Task: estimate the revTPSS result for In_Ta in orthorhombic tantalum pentoxide (No. 65) (substituted fraction x = 1/12) (remark: doubtful: it includes the strain energy of another functional's geometry).
Answer: substitution energy 8.10 eV

Task: estimate the PBEsol result for the (101) surface of ScHf4Rh5 (P4/mmm) (12.6 Å film).
Answer: vacuum work function 3.90 eV

Task: estimate the MS-B86bl result for a (0001) surface slab of MgFe6Ge4 (approximately 13 Å thick, indexed in the ordered unit cell, with Pb on the outermost Ge sites) (remark: doubtful).
Answer: vacuum work function 3.93 eV

Task: estimate the r2SCAN result for Co substituting for Mn in MnFe3N4 (I-42m) (1 in 4).
Answer: cell length a 4.205 Å, cell parameter along the c axis 8.396 Å, avg. dopant–NN distance (4 neighbors) 1.852 Å and ΔV_atom/V_atom -0.102 %

Q: What does r2SCAN+D3(BJ) give for a (100)-oriented monoclinic bismuth orthoborate surface (No. 14) (12.4 Å slab)?
A: The computed band gap Eg is 4.10 eV.

Task: estimate the rMS-RPBEl result for trigonal Zn2Al3 (No. 164) (remark: doubtful: it includes the strain energy of another functional's geometry).
Answer: E_f 0.04 eV atom⁻¹

Q: What does r2SCAN give for Cu4Ag4Al (Cm)?
A: The density is 9.099 g/cm^3, the avg. NN distance rNN is 2.646 Å, the cell length a is 11.76 Å, the lattice parameter b is 3.757 Å, the cell parameter along the c axis is 8.289 Å and the angle β between the conventional lattice vectors a and c is 134.7 °.

Q: What does r2SCAN give for tetragonal Mg2MnIr5B2 (No. 127) (remark: not the ground state)?
A: The cell length a is 9.414 Å and the cell parameter along the c axis is 2.920 Å.

Task: estimate the rev-vdW-DF2 result for orthorhombic In4AlGaP2Bi4 (No. 21).
Answer: cell volume per atom 33.0 Å³/atom

Q: What does PBEsol give for a (11-20)-oriented hexagonal LaAuGe surface (No. 187) (6.6 Å slab)?
A: The density of electronic states g(E) within roughly 0.2 eV on either side of the Fermi level is 0.603 states/eV per atom.

Q: What does r2SCAN+D3(BJ) give for SiSbTe3 (R-3)?
A: The E_f is -0.14 eV atom⁻¹.

Q: What does HSE06 give for Lu substituting for Cd in stannite Cu2CdSnS4 (I-42m) (1 in 4)?
A: The computed E_LUMO − E_HOMO is 0.000 eV.

Task: estimate the HSE06 result for monoclinic Sr4SiGeF16 (No. 12).
Answer: E_f -3.60 eV atom⁻¹

Q: What does HSE06 give for a (10-10)-oriented rhombohedral Ti2Ni3Cu3 surface (No. 155) (9.8 Å slab)?
A: The density of electronic states g(E) within roughly 0.2 eV on either side of the Fermi level is 0.394 states/eV per atom.

Q: What does HSE06 give for the (100) surface of Ca2ZrO4 (Pbam) (8.5 Å film)?
A: The computed band gap Eg is 3.53 eV.

Task: estimate the HSE06 result for the (11-20) surface of Ba3Se2Po (P-3m1) (9.5 Å film).
Answer: avg. NN distance rNN 3.212 Å, extent of the slab's atomic coordinates along the surface normal 7.798 Å and min. internuclear distance 3.158 Å